Computed values

RPBE + dilute-defect thermodynamics with r2SCAN vibrations gives the point defect Ru_Al in tetragonal Al3Ru2 [I4/mmm, tetragonal] (site of multiplicity 4 and symmetry 4mm) (remark: not checked against measurements; uses lower magnetic states in which it wasn't relaxed) a log10 of the equilibrium concentration per lattice site at 400 °C (stoichiometric crystal) of -13.7, a log10 of the equilibrium concentration per lattice site at 400 °C (0.2 at.% excess Al) of -24.7 and a log10 of the equilibrium concentration per lattice site at 400 °C (0.2 at.% excess Ru) of -2.9.

DFT (r2SCAN) predicts that O vacancy with added H near the amorphous HfO2/amorphous In2O3 interface (0.0 Å into the amorphous HfO2 from interface 1) (remark: one site in one model; one charge is only metastable; the glass itself may hold the carrier; the passivant doesn't stay bonded at the defect; includes a wider rearrangement of the stack; its depth differs with its charge; the same calculation in HSE06 missed its lab check) has a transition level above valence band of amorphous In2O3 (+3/+1) of 2.06 eV.

transition-state theory on HSE06-D3(BJ)//r2SCAN+rVV10 predicts that the reaction O-H* + MoO2Cl2 → O-MoO2Cl* + HCl at a full inhibitor layer of benzotriazole (bound by benzotriazole + OH* → C6H4N3* + H2O; 3.6 per nm²) on a-Al2O3 (7.2 OH/nm²) (1.11 nm² cell, gas at 10 Pa) (remark: not checked against measurements; one patch of a glass that a learned potential made; the slab has a lower form; with estimated vibrations) has a log10 of the net rate per site in s⁻¹, ignoring competing reactions (250 °C) of -10.9, a log10 of the net rate per site in s⁻¹, ignoring competing reactions (400 °C) of -8.8 and a log10 of the net rate per site in s⁻¹, ignoring competing reactions (550 °C) of -7.4.

RPBE//rev-vdW-DF2 gives atomic carbon adsorbed as a layer on Si-terminated tetragonal MoSi2(112) (1.24 nm² cell) (remark: not checked against measurements; the surface itself rearranges; at best metastable in rev-vdW-DF2) a mean formation energy per adsorbate (8.1 per nm², against CH4(g) and H2(g)) of 2.71 eV.

DFT (r2SCAN) predicts that the polar Pca2₁ phase of HfO2 with 6.25 cat.% Sc and compensating vacancies on 1.56% of O sites ((001) film at 0% biaxial strain, one quasi-random Hf30Sc2O63 cell, single domain, axis 1 the long one and 3 along the polarization as counted from fluorite) (remark: not checked against measurements) has a piezoelectric constant e33 of -1.13 C/m², a piezoelectric constant e31 of -1.61 C/m², a piezoelectric constant e32 of -1.34 C/m², a piezoelectric constant e15 of -0.26 C/m² and a piezoelectric constant e24 of 0.60 C/m².

RPBE//rev-vdW-DF2 predicts that the reaction Co(acac)3(g) + 2 SiH3N(CH3)2(g) → CoSi2(s) + 2 HN(CH3)2(g) + 2 CH3CCH(g) + 3 CH2CO(g) + 3 CO(g) + 11/2 H2(g) (acac: acetylacetonate) (remark: this method missed its lab check, putting depositions too far uphill) has an electronic reaction energy of 9.67 eV, a reaction free energy with each gas at 1 bar (200 °C) of -0.67 eV, a reaction free energy with each gas at 1 bar (300 °C) of -2.53 eV and a reaction free energy with each gas at 1 bar (400 °C) of -4.39 eV.

r2SCAN-D4//ωB97X-D3(BJ) gives the gas-phase dissociative ionization e⁻ + InMe(nPr) → In(nPr)⁺ + CH3 + 2 e⁻ (remark: not checked against measurements) a thermochemical threshold energy at 0 K of 7.85 eV.

r2SCAN+rVV10 predicts that initially bare Ag(111), after adsorbing 3.5 Cl per nm² (0.86 nm² cell) has a mean Bader charge before the modification (surface Ag bonded to 1 Cl of the added atoms) of -0.02 e, a mean Bader charge after the modification (surface Ag bonded to 1 Cl of the added atoms) of 0.14 e, a mean length of the intact back bonds to Ag before the modification (surface Ag bonded to 1 Cl of the added atoms) of 2.881 Å and a mean length of the intact back bonds to Ag after the modification (surface Ag bonded to 1 Cl of the added atoms) of 2.885 Å.

rev-vdW-DF2 with HSE06 band edges gives the point defect Ru_Al in CuAu-I AlGaAs2 (an ordered alloy, with the pure elements as reservoirs) (remark: not checked against measurements) a formation energy with Fermi level in mid gap of 2.73 eV and a most stable charge with Fermi level in mid gap of 1 e.

rev-vdW-DF2 gives atomic H adsorbed on Al-terminated RuAl(100) precovered with 1.9 tmm per nm² (1.07 nm² cell, tmm: trimethylenemethane) (remark: this method missed its lab check on clean surfaces) a formation energy (against H2(g)) of -0.18 eV and a change in adsorption energy from the clean surface (positive if weaker) of 0.01 eV.

DFT (PBEsol) gives wurtzite AlN with Mg on 33.3% of the cation sites and V on 16.7% of the cation sites (stress-free, one quasi-random Al24Mg16V8N48 cell, single domain) (remark: not checked against measurements; the gap is narrow, which makes responses unsure) an elastic constant C11 of 269 GPa, an elastic constant C12 of 123 GPa, an elastic constant C13 of 108 GPa, an elastic constant C33 of 164 GPa and an elastic constant C44 of 80 GPa.

PBEsol on r2SCAN geometries gives a single interstitial Al atom in a-SiO2 (charge +3, Fermi level at mid-gap, mean over cells' lowest sites) (remark: not checked against measurements; a learned potential made the glass) a solution energy (against bulk Al) of 3.69 eV and a solution energy (against a free Al atom) of -0.12 eV.

r2SCAN-D4/SMD//B3LYP-D4 with 12 explicit outer waters predicts that NH3 binding to [Mg(H2O)6]²⁺ in water (giving [Mg(NH3)(H2O)5]²⁺ + H2O) (remark: the same calculation in ωB97M-V/SMD missed its lab check; the method's mean absolute error on like measurements is 1.9 log units) has a log10 of the binding constant at 25 °C of 1.5.

DFT (r2SCAN) gives an O atom (bonded to 1 In and 3 Zn; 2.93 Å from the defect) (the higher in shift of 2 such) at an O vacancy holding one H (charge -1; as H on metal; the missing O was bonded to 1 In and 3 Zn; nearest metals In at 1.9 Å, Zn at 1.9 Å, Zn at 2.3 Å, Zn at 2.4 Å and Zn at 3.6 Å) in a-InZnO (In:Zn = 1:2) (remark: not checked against measurements; a learned potential made the glass; it may ionize in a larger cell; metals trap two of the electrons, and in HSE06 such forms are almost never as stable as charge +1; without the cell's charged background, about 0.2 eV higher per unit of positive charge; with the core hole its sign may differ) an initial-state O 1s binding-energy shift (relative to its element's mean in the defect-free film) of 0.21 eV and an initial-state O 1s binding-energy shift (relative to the same atom without the defect) of 0.16 eV.

PBEsol on r2SCAN geometries predicts that the point defect Co_V in trigonal divanadium nitride [P-31m, trigonal] (rich limits set by the pure elements or spontaneous vacancies, ignoring other compounds) (remark: not checked against measurements) has a solution energy (V-rich, Co from bulk Co) of 1.95 eV and a solution energy (N-rich, Co from bulk Co) of 0.26 eV.

RPBE//rev-vdW-DF2 gives C2H2* → 2 CH* on Si-precovered Ir(111) (16.5 Si/nm²) (1.03 nm² cell) (remark: not checked against measurements; the surface itself rearranges; the layer rearranges into a lower form than its reference; the layer has a lower arrangement that the search missed; the layer is metastable) a reaction energy (each species adsorbed separately) of -1.00 eV.